DFT results

1. rhombohedral CaMn2Co5 (space group R3m, #160): r²SCAN (remark: the magnetic order is undecided) largest atomic magnetic moment 3.49 μB, Js 0.00 T, abs((N_↑ − N_↓)/(N_↑ + N_↓)) at EF 0.00 %, energy of the lowest non-ferromagnetic order relative to the ferromagnetic state -1 meV per magnetic atom
2. La2MnIrN4 (space group P3121): r²SCAN largest atomic magnetic moment 2.06 μB, Js 0.20 T, abs((N_↑ − N_↓)/(N_↑ + N_↓)) at EF 83 %, energy of the lowest non-ferromagnetic order relative to the ferromagnetic state 83 meV per magnetic atom
3. orthorhombic Co5Ge (space group Cmmm, #65): r²SCAN largest atomic magnetic moment 1.82 μB, Js 1.46 T, abs((N_↑ − N_↓)/(N_↑ + N_↓)) at EF 44 %, energy of the lowest non-ferromagnetic order relative to the ferromagnetic state 117 meV per magnetic atom
4. trigonal InAl2TiO6 (space group P-31m, #162): r2SCAN+U largest atomic magnetic moment 0.24 μB, Js 0.00 T, energy of the lowest non-ferromagnetic order relative to the ferromagnetic state -48 meV per magnetic atom
5. hexagonal Ca2La3V3O13 (space group P63/m, #176): r²SCAN (remark: the magnetic order is undecided) largest atomic magnetic moment 0.47 μB, Js 0.08 T, abs((N_↑ − N_↓)/(N_↑ + N_↓)) at EF 100 %, energy of the lowest non-ferromagnetic order relative to the ferromagnetic state 3 meV per magnetic atom
6. monoclinic Y2CoSnO6 (space group P21/c, #14): HSE06+D3 largest atomic magnetic moment 2.62 μB, energy of the lowest non-ferromagnetic order relative to the ferromagnetic state -3 meV per magnetic atom
7. tetragonal VZn2 (space group I4/mmm, #139): r²SCAN largest atomic magnetic moment 1.62 μB, Js 0.00 T, abs((N_↑ − N_↓)/(N_↑ + N_↓)) at EF 0.00 %, energy of the lowest non-ferromagnetic order relative to the ferromagnetic state -141.1 meV per magnetic atom
8. orthorhombic LiMn2N3 (space group Cmc21, #36): r²SCAN largest atomic magnetic moment 2.55 μB, Js 0.00 T, abs((N_↑ − N_↓)/(N_↑ + N_↓)) at EF 0.00 %, energy of the lowest non-ferromagnetic order relative to the ferromagnetic state -12 meV per magnetic atom
9. orthorhombic Mn3S4 (space group Cmmm, #65): r2SCAN+rVV10 largest atomic magnetic moment 4.09 μB, Js 0.00 T, abs((N_↑ − N_↓)/(N_↑ + N_↓)) at EF 0.00 %, energy of the lowest non-ferromagnetic order relative to the ferromagnetic state -24.9 meV per magnetic atom
10. monoclinic LaAlTcO5 (space group C2/c, #15): r²SCAN largest atomic magnetic moment 1.54 μB, Js 0.00 T, energy of the lowest non-ferromagnetic order relative to the ferromagnetic state -114 meV per magnetic atom
11. tetragonal V2CrNi (space group P42/mmc, #131): r²SCAN largest atomic magnetic moment 2.30 μB, Js 0.00 T, abs((N_↑ − N_↓)/(N_↑ + N_↓)) at EF 0.00 %, energy of the lowest non-ferromagnetic order relative to the ferromagnetic state -257 meV per magnetic atom
12. MnAlSi (space group I4mm): r²SCAN (remark: the magnetic order is undecided) largest atomic magnetic moment 1.14 μB, Js 0.00 T, abs((N_↑ − N_↓)/(N_↑ + N_↓)) at EF 0.00 %, energy of the lowest non-ferromagnetic order relative to the ferromagnetic state -3 meV per magnetic atom